Computed values

We ran r²SCAN+D3(BJ) on NdOI (#129) and found that its computed band-gap energy is 1.60 eV.

When a (11-20) slab of LaAuZnAs₂ (#156) (8.6 Å slab) is calculated with GGA-PBEsol, the IP is 3.92 eV.

We ran HSE06 on the (110) surface of TiNbMnRu (P4mm) (19.3 Å film) and found that its E_vac − EF is 4.54 eV.

We ran GGA-PBEsol on indium replacing silicon (5-fold site) in SrCuSi₃ (#107) (1/27 substitution) and found that its average DOS within approximately ±0.4 eV of the Fermi level is 0.227 states/eV per atom.